DFT results

tetragonal RhRu₃Mo₂Si₂ (space group I4mm)
functional: r2SCAN+SOC
density of states N(E) averaged over approximately EF ± 0.4 eV: 0.452 states/eV per atom